compound; symmetry; functional; result
cubic IrNbCa₂O₆; Fm3̄m; PBEsol; average volume per atom 12 Å³ per atom
monoclinic CaAs₄; P2₁/c; HSE06; E_form -0.5 eV/atom